Relaxed structures from a DFT study of these cases:
- an N dangling bond (backed by two Si and one Ga) with Se in place of the N near the interface of Si3N4 on the polar faces of Al0.25Ga0.75N
- an N dangling bond (backed by two Si and one Ga) near the interface of Si3N4 on the polar faces of Al0.25Ga0.75N

They can include metastable forms and reference structures, such as a clean host or a free molecule. Learned potentials proposed many of the starting structures, and made any amorphous part.

A periodic cell (Al20Ga55H20N145SeSi50, charge +1, net moment 1 μB), relaxed in HSE06:
291
Lattice="11.4786 0 0 -0.4415 11.4701 0 -0.3003 -0.2072 23.7841" pbc="T T T"
H 7.287 10.318 0.022
N 10.198 1.203 0.472
N 0.039 6.634 0.536
N 9.172 4.41 0.679
N 6.991 1.984 0.796
N 3.831 2.719 0.833
N 0.75 3.524 0.838
N 6.087 5.028 0.764
N 2.124 8.903 0.839
N 10.565 9.683 0.822
N 4.303 11.083 0.775
N 8.306 7.374 0.92
N 5.244 8.045 0.91
N 1.637 0.419 0.952
N 3.1 5.81 0.96
N 7.471 10.424 1.007
Ga 8.742 2.5 1.242
Ga 10.14 7.862 1.331
Al 9.253 10.97 1.313
Ga 6.539 0.279 1.421
Ga 3.361 0.898 1.437
Al 0.406 1.68 1.354
Ga 5.687 3.193 1.397
Ga 10.951 4.875 1.393
Ga 7.832 5.576 1.44
Ga 1.789 7.055 1.371
Al 0.84 10.192 1.417
Ga 2.578 4.1 1.457
Al 4.763 6.272 1.451
Ga 6.988 8.633 1.54
Ga 3.901 9.331 1.49
N 8.795 2.518 3.248
N 9.232 10.939 3.229
N 0.361 1.76 3.268
N 10.967 4.851 3.304
N 10.106 7.844 3.289
N 0.865 10.079 3.324
N 6.531 0.209 3.368
N 3.496 0.96 3.381
N 5.665 3.326 3.355
N 2.577 4.059 3.403
N 7.828 5.55 3.363
N 4.829 6.333 3.372
N 1.735 7.117 3.366
N 6.952 8.616 3.447
N 3.9 9.324 3.414
Ga 1.689 0.449 3.906
Ga 10.102 1.244 3.93
Ga 7.002 2.017 3.919
Ga 9.207 4.29 3.94
Al 3.043 5.835 3.91
Ga 10.551 9.65 3.922
Ga 3.906 2.76 3.982
Ga 0.804 3.524 3.956
Al 6.091 5.061 3.969
Ga -0.03 6.612 3.986
Ga 8.335 7.346 3.968
Al 5.219 8.084 4.005
Al 2.142 8.857 3.99
Ga 7.459 10.437 3.958
Ga 4.347 11.146 4.022
N 3.002 5.849 5.841
N 1.7 0.463 5.881
N 10.106 1.228 5.882
N 6.996 1.963 5.894
N 3.901 2.756 5.928
N 0.779 3.548 5.913
N 9.26 4.304 5.89
N 6.113 5.049 5.858
N -0.025 6.562 5.938
N 8.343 7.365 5.904
N 5.199 8.137 5.885
N 2.17 8.855 5.893
N 10.543 9.652 5.874
N 7.433 10.456 5.909
N 4.374 11.132 5.973
Al 6.555 0.212 6.506
Ga 3.459 0.963 6.542
Ga 0.392 1.739 6.539
Ga 8.775 2.502 6.491
Ga 5.677 3.263 6.518
Ga 2.572 4.059 6.501
Al 10.988 4.806 6.512
Ga 7.886 5.564 6.479
Ga 4.776 6.332 6.495
Al 1.726 7.1 6.481
Ga 10.12 7.876 6.522
Ga 6.984 8.648 6.489
Al 3.9 9.37 6.51
Ga 0.838 10.148 6.534
Ga 9.22 10.918 6.527
N 6.548 0.209 8.407
N 8.78 2.504 8.433
N 10.996 4.795 8.414
N 7.845 5.562 8.417
N 1.731 7.101 8.379
N 6.956 8.628 8.437
N 3.928 9.339 8.405
N 3.431 1.001 8.507
N 0.429 1.703 8.514
N 5.645 3.291 8.492
N 2.613 4.017 8.47
N 4.825 6.335 8.459
N 10.116 7.911 8.467
N 0.856 10.191 8.51
N 9.226 10.915 8.479
Ga 7.011 1.981 9.038
Ga 9.204 4.31 9.015
Al 6.118 5.066 9.002
Ga -0.033 6.605 9.019
Ga 8.325 7.366 9.003
Al 5.232 8.108 9.012
Ga 4.325 11.142 9.041
Al 1.726 0.453 9.147
Ga 10.103 1.233 9.09
Al 3.894 2.756 9.053
Ga 0.842 3.517 9.102
Ga 3.028 5.823 9.063
Ga 2.163 8.864 9.098
Ga 7.442 10.41 9.061
Ga 10.571 9.692 9.172
N 9.196 4.308 10.947
N 6.134 5.067 10.894
N 8.354 7.39 10.919
N 5.222 8.118 10.909
N 10.091 1.287 11.035
N 7.068 1.962 11.006
N 3.898 2.768 10.969
N 2.974 5.844 11.036
N -0.01 6.639 10.95
N 7.453 10.416 11.022
N 4.286 11.067 10.986
N 1.698 0.45 11.072
N 0.826 3.5 11.117
N 2.192 8.809 11.078
N 10.575 9.744 11.193
Ga 5.706 3.262 11.408
Ga 10.966 4.865 11.523
Ga 4.791 6.318 11.523
Ga 7.003 8.613 11.548
Ga 6.489 0.161 11.581
Al 0.367 1.704 11.633
Al 8.809 2.564 11.565
Ga 7.877 5.63 11.561
Ga 10.108 7.901 11.601
Al 3.937 9.298 11.593
Ga 3.485 0.959 11.683
Ga 2.611 4.054 11.679
Al 1.673 7.078 11.668
Ga 9.159 11.014 11.73
Ga 0.945 10.117 11.849
H 0.288 1.529 13.218
H 3.694 1.072 13.262
N 9.019 2.887 13.379
N 4.9 6.295 13.445
N 5.727 11.323 13.425
N 10.78 5.187 13.455
N 8.073 5.77 13.48
N 9.999 7.808 13.499
N 7.006 8.334 13.46
N 1.418 7.109 13.562
N 4.046 8.793 13.57
N 2.905 4.363 13.721
N 9.108 -0.081 13.77
Se 5.956 3.297 13.823
N 1.534 9.799 13.82
H -0.044 4.515 13.872
Si 9.124 4.53 13.919
H 4.198 9.745 13.934
Si 8.4 7.405 14.011
Si -0.223 6.82 14.122
Si 5.48 7.767 14.052
H 0.443 2.651 14.318
Si 4.487 4.948 14.318
Si 2.385 8.348 14.323
H 9.424 10.919 14.321
Si 5.705 1.099 14.534
Si 8.891 1.641 14.543
Si 7.065 11.027 14.469
N 0.522 3.389 15.03
Si 0.9 10.589 15.125
N 7.358 1.203 15.162
Si 2.1 3.925 15.239
N 1.543 0.795 15.377
N 9.165 4.297 15.589
N 10.686 10.646 15.556
N 3.346 2.786 15.671
N 8.456 7.828 15.725
N 4.662 0.416 15.794
N 10.111 1.811 15.775
N 5.68 7.647 15.762
N 6.608 10.123 15.826
N -0.406 6.784 15.873
Si 10.568 3.445 16.038
N 4.613 4.954 16.019
N 2.809 8.03 16.012
Si 3.037 1.191 16.122
Si -0.081 0.801 16.158
H 8.991 5.092 16.187
N 1.89 5.267 16.311
Si 7.037 8.544 16.338
Si 4.521 3.404 16.833
Si 9.797 7.583 16.765
Si 4.367 7.918 16.764
N 1.295 10.014 16.761
Si 5.291 10.823 16.818
H 6.404 2.079 16.912
Si 0.419 5.752 17.04
Si 3.362 5.437 17.152
Si -0.354 10.194 17.174
N 4.245 9.553 17.402
N 5.66 2.38 17.544
N 11.023 4.209 17.474
Si 2.51 9.148 17.471
H 6.805 6.061 17.711
N 2.6 1.379 17.762
N 10.296 8.915 17.801
N -0.125 0.314 17.881
N 6.828 0.124 18.043
N 9.396 6.436 17.962
N 4.009 6.741 18.008
N 7.079 8.754 18.043
H 2.027 0.636 18.137
N 3.467 4.002 18.062
N 0.581 6.748 18.459
H 8.723 2.132 18.556
Si 7.924 6 18.668
Si 7.361 10.365 18.748
Si 2.667 2.721 18.81
Si 10.039 3.887 18.923
Si 5.871 1.294 19.009
N 9.641 2.204 18.984
N 8.343 4.432 19.205
N 2.097 8.844 19.199
Si 10.363 0.686 19.289
Si 10.552 6.515 19.26
N 8.972 10.677 19.355
Si 10.099 9.3 19.502
Si 6.499 8.127 19.61
Si 4.265 6.299 19.722
N 4.969 -0.065 19.809
N 1.301 3.03 19.832
Si 1.587 7.267 19.804
N 10.921 4.972 19.942
N 3.833 2.282 19.96
N 5.408 4.914 20.031
N 2.549 5.86 20.134
N 7.49 6.853 20.125
N 6.39 2.495 20.21
N 9.881 7.782 20.189
N 4.893 7.934 20.164
N 6.634 9.763 20.185
N 2.131 0.327 20.348
Si 7.096 4.062 20.303
N -0.034 9.892 20.45
Si 1.709 10.07 20.431
Si 1.116 4.656 20.481
Si 4.887 3.372 20.614
Si 3.764 0.726 20.661
Si 4.778 9.752 20.667
Si 1.121 1.598 20.914
N 10.985 0.935 21.006
H -0.393 10.704 20.967
Si 8.682 7.376 21.342
N 0.684 7.362 21.406
H 0.142 8.225 21.361
N 3.132 9.905 21.523
Si 7.255 10.101 21.783
N 8.368 0.282 22.025
N 7.339 4.322 22.037
N 0.766 4.829 22.189
N 9.538 6.029 22.22
N 8.184 8.745 22.187
H 7.565 0.831 22.348
N 4.059 0.948 22.333
N 4.497 3.646 22.265
N 5.523 10.163 22.263
Si 9.806 1.256 22.387
N 1.662 2.299 22.397
N 10.103 3.035 22.383
H 5.455 6.138 22.393
Si -0.175 6.238 22.505
Si 8.951 4.403 22.693
Si 5.755 4.75 22.797
Si 4.045 10.839 22.815
Si 3.413 2.416 22.901
Si 0.361 3.349 22.901
H 1.893 8.683 23.604
H 10.219 9.459 23.584
H 7.949 7.332 23.695
H 4.974 7.887 23.675

A periodic cell (Al20Ga55H20N145SeSi50), relaxed in HSE06:
291
Lattice="11.4786 0 0 -0.4415 11.4701 0 -0.3003 -0.2072 23.7841" pbc="T T T"
H 7.291 10.323 0.019
N 10.198 1.203 0.472
N 0.039 6.633 0.534
N 9.172 4.409 0.677
N 6.992 1.984 0.795
N 3.83 2.719 0.83
N 0.749 3.524 0.835
N 6.089 5.029 0.762
N 2.124 8.903 0.837
N 10.565 9.684 0.82
N 4.304 11.081 0.773
N 8.306 7.375 0.917
N 5.245 8.045 0.907
N 1.637 0.419 0.95
N 3.101 5.811 0.956
N 7.472 10.425 1.005
Ga 8.744 2.501 1.24
Ga 10.141 7.862 1.33
Al 9.254 10.972 1.313
Ga 6.539 0.279 1.419
Ga 3.362 0.898 1.432
Al 0.407 1.681 1.353
Ga 5.687 3.194 1.392
Ga 10.951 4.875 1.39
Ga 7.833 5.577 1.437
Al 4.764 6.272 1.448
Ga 1.789 7.055 1.368
Al 0.841 10.193 1.416
Ga 2.579 4.1 1.452
Ga 6.988 8.634 1.538
Ga 3.901 9.331 1.489
N 8.796 2.52 3.246
N 9.233 10.941 3.228
N 0.362 1.762 3.266
N 10.968 4.853 3.301
N 10.107 7.846 3.287
N 0.866 10.081 3.322
N 6.531 0.211 3.365
N 3.497 0.962 3.377
N 5.665 3.328 3.351
N 2.578 4.061 3.398
N 7.829 5.553 3.36
N 4.83 6.335 3.368
N 1.735 7.119 3.363
N 6.952 8.618 3.444
N 3.9 9.326 3.412
Ga 1.69 0.452 3.909
Ga 10.103 1.246 3.932
Ga 7.002 2.02 3.919
Ga 9.207 4.293 3.941
Al 3.044 5.837 3.91
Ga 10.552 9.652 3.924
Ga 3.907 2.762 3.981
Ga 0.806 3.527 3.957
Al 6.092 5.062 3.968
Ga -0.029 6.613 3.986
Ga 8.335 7.348 3.969
Al 5.22 8.086 4.005
Al 2.143 8.859 3.99
Ga 7.459 10.439 3.959
Ga 4.348 11.148 4.024
N 3.002 5.853 5.837
N 1.701 0.467 5.88
N 10.107 1.232 5.881
N 6.996 1.966 5.891
N 3.901 2.76 5.922
N 0.779 3.552 5.909
N 9.261 4.308 5.888
N 6.114 5.053 5.854
N -0.025 6.565 5.935
N 8.344 7.369 5.902
N 5.199 8.141 5.883
N 2.171 8.859 5.89
N 10.544 9.656 5.873
N 7.433 10.46 5.907
N 4.375 11.137 5.971
Al 6.556 0.216 6.511
Ga 3.46 0.97 6.548
Ga 0.393 1.745 6.546
Ga 8.775 2.506 6.495
Ga 5.676 3.267 6.522
Ga 2.573 4.062 6.507
Al 10.99 4.809 6.517
Ga 7.886 5.567 6.483
Ga 4.776 6.334 6.499
Al 1.727 7.103 6.484
Ga 10.121 7.88 6.527
Ga 6.984 8.651 6.494
Al 3.9 9.375 6.513
Ga 0.839 10.153 6.539
Ga 9.22 10.922 6.532
N 6.549 0.215 8.408
N 8.779 2.509 8.433
N 10.999 4.798 8.414
N 7.846 5.565 8.416
N 1.731 7.107 8.375
N 6.957 8.633 8.437
N 3.929 9.345 8.403
N 3.433 1.009 8.507
N 0.43 1.71 8.513
N 5.644 3.296 8.486
N 2.614 4.022 8.465
N 4.827 6.339 8.455
N 10.116 7.916 8.467
N 0.857 10.197 8.508
N 9.226 10.919 8.48
Ga 7.008 1.99 9.05
Ga 9.208 4.314 9.022
Al 6.117 5.067 9.008
Ga -0.031 6.609 9.024
Ga 8.325 7.37 9.009
Al 5.231 8.112 9.016
Ga 10.104 1.239 9.095
Al 3.894 2.768 9.074
Ga 0.851 3.524 9.125
Ga 3.026 5.826 9.078
Ga 2.165 8.868 9.105
Ga 7.441 10.416 9.07
Ga 4.325 11.149 9.051
Al 1.728 0.46 9.152
Ga 10.573 9.697 9.181
N 9.199 4.312 10.95
N 6.134 5.068 10.891
N -0.011 6.644 10.95
N 8.355 7.394 10.92
N 5.223 8.125 10.906
N 10.09 1.291 11.034
N 7.068 1.969 11.009
N 3.895 2.785 10.973
N 2.97 5.856 11.025
N 7.453 10.42 11.027
N 4.286 11.076 10.99
N 1.7 0.458 11.067
N 0.829 3.504 11.123
N 2.194 8.82 11.076
N 10.578 9.751 11.196
Ga 5.698 3.266 11.445
Ga 10.974 4.867 11.532
Ga 4.783 6.32 11.525
Ga 6.487 0.17 11.594
Al 0.369 1.71 11.637
Al 8.81 2.568 11.572
Ga 7.872 5.631 11.566
Ga 10.11 7.904 11.607
Ga 7.001 8.615 11.555
Al 3.939 9.303 11.599
Ga 3.484 0.982 11.691
Al 1.675 7.085 11.676
Ga 9.159 11.019 11.74
Ga 2.608 4.078 11.782
Ga 0.954 10.131 11.859
H 0.281 1.488 13.215
H 3.682 1.077 13.266
N 9.039 2.885 13.382
N 4.921 6.278 13.431
N 5.727 11.335 13.434
N 10.792 5.195 13.459
N 8.084 5.767 13.478
N 1.386 7.176 13.549
N 9.99 7.816 13.502
N 7.004 8.328 13.461
N 4.051 8.79 13.568
N 2.861 4.388 13.682
N 9.108 -0.08 13.772
Se 5.965 3.313 13.843
N 1.561 9.844 13.818
H -0.024 4.528 13.879
Si 9.138 4.53 13.919
H 4.214 9.738 13.935
Si 8.397 7.402 14.009
Si 5.479 7.741 14.047
Si -0.219 6.836 14.12
H 0.434 2.634 14.314
Si 4.387 4.926 14.257
Si 2.379 8.368 14.313
H 9.423 10.922 14.325
Si 5.702 1.12 14.545
Si 7.062 11.036 14.477
Si 8.893 1.645 14.551
N 0.533 3.37 15.022
Si 0.906 10.602 15.128
N 7.365 1.202 15.177
Si 2.141 3.902 15.152
N 1.542 0.799 15.404
N 9.18 4.293 15.587
N 10.688 10.646 15.556
N 3.359 2.75 15.702
N 8.454 7.821 15.726
N 4.67 0.401 15.808
N 10.11 1.807 15.787
N 5.679 7.639 15.76
N 6.612 10.117 15.828
N -0.407 6.783 15.874
Si 10.589 3.438 16.027
N 4.576 4.944 15.979
N 2.806 8.037 16.004
Si -0.078 0.802 16.166
Si 3.041 1.185 16.154
H 9.007 5.085 16.188
N 1.88 5.235 16.293
Si 7.034 8.537 16.332
Si 4.51 3.396 16.817
Si 9.797 7.575 16.76
Si 4.361 7.903 16.755
N 1.294 10.01 16.764
Si 5.288 10.812 16.814
H 6.4 2.076 16.909
Si 0.431 5.736 17.024
Si 3.345 5.417 17.122
Si -0.355 10.188 17.171
N 4.25 9.538 17.41
N 5.667 2.385 17.55
N 11.02 4.202 17.474
Si 2.513 9.143 17.464
H 6.795 6.055 17.714
N 2.609 1.349 17.798
N 10.295 8.909 17.8
N -0.131 0.303 17.887
N 6.833 0.115 18.044
N 9.39 6.431 17.96
N 3.993 6.724 17.994
N 7.082 8.745 18.04
N 3.476 4.005 18.073
H 2.049 0.608 18.191
H 8.748 2.119 18.498
N 0.58 6.737 18.454
Si 7.92 5.994 18.665
Si 7.362 10.355 18.745
Si 2.667 2.723 18.804
Si 10.037 3.88 18.916
Si 5.882 1.292 18.997
N 9.634 2.196 18.99
N 8.339 4.426 19.203
Si 10.551 6.507 19.249
N 2.095 8.838 19.199
Si 10.36 0.678 19.288
N 8.969 10.667 19.363
Si 10.1 9.293 19.498
Si 6.494 8.118 19.602
Si 4.255 6.287 19.7
N 4.968 -0.06 19.809
N 1.29 3.025 19.827
Si 1.585 7.26 19.796
N 10.913 4.966 19.942
N 3.804 2.293 19.989
N 5.408 4.913 20.035
N 2.544 5.854 20.138
N 7.488 6.849 20.124
N 6.38 2.49 20.213
N 9.883 7.774 20.185
N 4.888 7.925 20.153
N 6.629 9.754 20.183
Si 7.091 4.055 20.298
N 2.13 0.317 20.365
Si 1.708 10.061 20.433
Si 1.111 4.651 20.473
N -0.036 9.885 20.454
Si 4.881 3.372 20.613
Si 3.762 0.73 20.66
Si 4.776 9.747 20.659
Si 1.121 1.597 20.91
N 10.982 0.932 21.007
H -0.393 10.698 20.968
Si 8.682 7.371 21.335
N 0.683 7.36 21.407
H 0.14 8.221 21.359
N 3.134 9.894 21.524
Si 7.254 10.094 21.777
N 8.368 0.276 22.026
N 7.34 4.316 22.035
N 0.763 4.826 22.186
N 9.536 6.027 22.221
N 8.186 8.74 22.186
H 7.563 0.825 22.344
N 4.061 0.943 22.335
N 4.501 3.646 22.27
N 5.524 10.156 22.261
Si 9.806 1.253 22.381
N 1.661 2.297 22.396
N 10.101 3.031 22.384
H 5.463 6.14 22.393
Si -0.176 6.236 22.498
Si 8.951 4.401 22.689
Si 5.758 4.749 22.792
Si 4.046 10.833 22.809
Si 3.415 2.415 22.895
Si 0.36 3.346 22.897
H 1.893 8.684 23.602
H 10.218 9.459 23.583
H 7.952 7.334 23.692
H 4.975 7.89 23.672

A periodic cell (Al20Ga55H20N145SeSi50, charge +2), relaxed in HSE06:
291
Lattice="11.4786 0 0 -0.4415 11.4701 0 -0.3003 -0.2072 23.7841" pbc="T T T"
H 7.279 10.324 0.02
N 10.2 1.202 0.471
N 0.037 6.634 0.533
N 9.171 4.408 0.677
N 6.99 1.984 0.793
N 3.83 2.72 0.831
N 0.746 3.526 0.838
N 6.084 5.028 0.757
N 2.125 8.905 0.831
N 10.565 9.685 0.814
N 4.302 11.083 0.776
N 8.303 7.375 0.914
N 5.242 8.046 0.902
N 1.639 0.427 0.98
N 3.091 5.808 0.988
N 7.469 10.425 1.004
Ga 8.741 2.502 1.245
Ga 10.134 7.864 1.33
Al 9.25 10.97 1.312
Ga 6.542 0.279 1.425
Ga 3.381 0.902 1.444
Al 0.389 1.694 1.359
Ga 5.691 3.196 1.398
Ga 10.945 4.879 1.395
Ga 7.833 5.578 1.437
Ga 1.77 7.069 1.376
Al 0.835 10.179 1.417
Ga 2.567 4.078 1.461
Al 4.781 6.278 1.45
Ga 6.988 8.635 1.538
Ga 3.903 9.332 1.491
N 8.797 2.52 3.245
N 9.233 10.941 3.225
N 0.364 1.761 3.267
N 10.968 4.853 3.303
N 10.107 7.847 3.285
N 0.867 10.085 3.318
N 6.532 0.213 3.368
N 3.494 0.963 3.381
N 5.666 3.328 3.352
N 2.579 4.066 3.4
N 7.828 5.553 3.358
N 4.825 6.334 3.364
N 1.738 7.12 3.36
N 6.951 8.618 3.443
N 3.901 9.328 3.411
Ga 1.689 0.453 3.919
Ga 10.1 1.244 3.933
Ga 7.004 2.02 3.924
Ga 9.206 4.294 3.942
Al 3.044 5.839 3.921
Ga 10.549 9.652 3.924
Ga 3.911 2.764 3.985
Ga 0.802 3.529 3.96
Al 6.094 5.062 3.969
Ga -0.033 6.614 3.988
Ga 8.335 7.349 3.968
Al 5.221 8.089 4.005
Al 2.146 8.864 3.992
Ga 7.46 10.438 3.959
Ga 4.351 11.148 4.026
N 3.003 5.855 5.841
N 1.702 0.468 5.884
N 10.109 1.234 5.881
N 6.997 1.969 5.894
N 3.902 2.761 5.925
N 0.782 3.552 5.911
N 9.263 4.309 5.888
N 6.114 5.055 5.856
N -0.022 6.567 5.935
N 8.346 7.37 5.901
N 5.2 8.141 5.882
N 2.171 8.86 5.89
N 10.547 9.657 5.872
N 7.435 10.461 5.907
N 4.375 11.138 5.972
Al 6.558 0.216 6.506
Ga 3.461 0.97 6.547
Ga 0.394 1.745 6.546
Ga 8.778 2.508 6.492
Ga 5.678 3.269 6.521
Ga 2.573 4.064 6.508
Al 10.991 4.811 6.515
Ga 7.889 5.569 6.48
Ga 4.778 6.337 6.498
Al 1.727 7.105 6.485
Ga 10.121 7.881 6.523
Ga 6.987 8.652 6.49
Al 3.902 9.375 6.511
Ga 0.84 10.153 6.539
Ga 9.222 10.924 6.528
N 6.551 0.214 8.406
N 8.784 2.511 8.432
N 11.002 4.8 8.415
N 7.849 5.567 8.415
N 1.734 7.108 8.379
N 6.96 8.634 8.435
N 3.931 9.346 8.403
N 3.434 1.01 8.509
N 0.434 1.712 8.518
N 5.646 3.298 8.492
N 2.616 4.024 8.469
N 4.829 6.342 8.457
N 10.119 7.917 8.467
N 0.859 10.2 8.513
N 9.229 10.922 8.479
Ga 7.015 1.986 9.034
Ga 9.21 4.316 9.015
Al 6.122 5.073 8.998
Ga -0.03 6.611 9.019
Ga 8.328 7.372 9.003
Al 5.236 8.115 9.011
Ga 4.328 11.15 9.04
Ga 10.107 1.241 9.091
Al 3.893 2.767 9.063
Ga 0.851 3.525 9.117
Ga 3.031 5.828 9.068
Ga 2.167 8.87 9.096
Ga 7.445 10.416 9.059
Al 1.73 0.463 9.15
Ga 10.573 9.698 9.17
N 9.202 4.314 10.949
N 6.139 5.074 10.89
N 8.358 7.396 10.92
N 5.229 8.128 10.907
N 10.095 1.296 11.036
N 7.071 1.967 11.001
N 3.896 2.784 10.977
N 2.98 5.856 11.028
N -0.007 6.646 10.951
N 7.458 10.422 11.02
N 4.288 11.077 10.985
N 1.706 0.462 11.081
N 0.835 3.509 11.128
N 2.196 8.82 11.077
N 10.577 9.752 11.194
Ga 5.71 3.269 11.392
Ga 10.974 4.87 11.523
Ga 4.793 6.327 11.517
Ga 7.007 8.62 11.546
Ga 6.492 0.167 11.573
Al 0.37 1.715 11.637
Al 8.809 2.57 11.56
Ga 7.879 5.634 11.554
Ga 10.112 7.907 11.595
Al 3.942 9.306 11.586
Ga 3.496 0.977 11.683
Ga 2.614 4.081 11.747
Al 1.681 7.085 11.655
Ga 9.161 11.023 11.726
Ga 0.948 10.129 11.835
H 0.272 1.51 13.223
H 3.751 1.072 13.274
N 9 2.893 13.381
N 4.933 6.298 13.434
N 5.722 11.32 13.418
N 10.788 5.189 13.459
N 8.082 5.775 13.479
N 9.997 7.805 13.498
N 7.013 8.347 13.463
N 1.409 7.146 13.553
N 4.053 8.798 13.57
N 2.885 4.403 13.703
N 9.098 -0.073 13.772
Se 5.92 3.291 13.815
N 1.534 9.802 13.82
H -0.034 4.516 13.876
Si 9.131 4.532 13.924
H 4.211 9.751 13.93
Si 8.399 7.415 14.014
Si 5.489 7.766 14.047
Si -0.222 6.821 14.127
H 0.441 2.638 14.315
Si 4.416 4.971 14.289
Si 2.398 8.36 14.315
H 9.413 10.925 14.32
Si 5.666 1.091 14.518
Si 8.879 1.644 14.545
Si 7.055 11.029 14.463
N 0.533 3.374 15.027
Si 0.889 10.578 15.131
N 7.335 1.209 15.156
Si 2.132 3.906 15.184
N 1.535 0.78 15.39
N 9.177 4.296 15.592
N 10.676 10.635 15.559
N 3.349 2.753 15.695
N 8.46 7.828 15.728
N 4.654 0.395 15.8
N 10.102 1.807 15.774
N 5.685 7.649 15.761
N 6.605 10.124 15.824
N -0.4 6.783 15.877
Si 10.583 3.437 16.032
N 4.59 4.945 15.999
N 2.814 8.025 16.007
Si 3.03 1.177 16.141
Si -0.093 0.793 16.159
H 9.005 5.088 16.195
N 1.89 5.244 16.305
Si 7.041 8.544 16.339
Si 4.508 3.392 16.82
Si 9.801 7.576 16.767
Si 4.371 7.901 16.765
N 1.288 9.998 16.763
Si 5.289 10.82 16.816
H 6.402 2.075 16.917
Si 0.426 5.738 17.036
Si 3.356 5.421 17.145
Si -0.362 10.186 17.178
N 4.237 9.542 17.397
N 5.648 2.363 17.543
N 11.026 4.2 17.475
Si 2.504 9.139 17.48
H 6.806 6.052 17.709
N 2.582 1.353 17.78
N 10.296 8.904 17.808
N -0.132 0.306 17.882
N 6.821 0.115 18.046
N 9.399 6.426 17.962
N 4.003 6.729 18.004
N 7.075 8.751 18.043
H 1.975 0.633 18.146
N 3.471 3.997 18.072
N 0.586 6.737 18.461
H 8.716 2.128 18.573
Si 7.926 5.993 18.666
Si 2.669 2.711 18.808
Si 7.359 10.358 18.752
Si 10.04 3.878 18.921
Si 5.857 1.285 19.009
N 9.639 2.197 18.988
N 8.347 4.427 19.208
N 2.097 8.835 19.203
Si 10.359 0.678 19.291
Si 10.554 6.51 19.259
N 8.969 10.669 19.36
Si 10.096 9.293 19.506
Si 6.499 8.119 19.609
Si 4.264 6.29 19.716
N 4.966 -0.082 19.813
N 1.312 3.022 19.845
Si 1.589 7.258 19.808
N 3.846 2.264 19.948
N 10.932 4.965 19.94
N 5.41 4.909 20.032
N 2.552 5.853 20.14
N 7.491 6.846 20.123
N 6.389 2.493 20.201
N 9.883 7.773 20.191
N 4.892 7.925 20.159
N 6.633 9.754 20.189
Si 7.098 4.059 20.302
N 2.129 0.317 20.359
Si 1.706 10.061 20.438
Si 1.127 4.65 20.482
N -0.036 9.885 20.454
Si 4.885 3.367 20.607
Si 3.763 0.714 20.662
Si 4.778 9.738 20.672
Si 1.118 1.588 20.918
N 10.982 0.927 21.008
H -0.395 10.697 20.969
Si 8.683 7.368 21.341
N 0.687 7.357 21.409
H 0.143 8.218 21.362
N 3.13 9.894 21.529
Si 7.256 10.092 21.785
N 8.366 0.276 22.028
N 7.338 4.315 22.036
N 0.772 4.823 22.193
N 9.541 6.019 22.216
N 8.187 8.738 22.188
N 4.06 0.941 22.334
N 4.491 3.642 22.259
N 5.523 10.151 22.267
H 7.563 0.822 22.355
Si 9.803 1.251 22.384
N 1.655 2.282 22.409
N 10.102 3.03 22.382
H 5.451 6.134 22.387
Si -0.175 6.233 22.502
Si 8.95 4.398 22.692
Si 5.755 4.746 22.789
Si 4.047 10.832 22.815
Si 3.415 2.41 22.898
Si 0.354 3.343 22.9
H 1.895 8.682 23.595
H 10.211 9.456 23.576
H 7.946 7.337 23.69
H 4.976 7.895 23.668
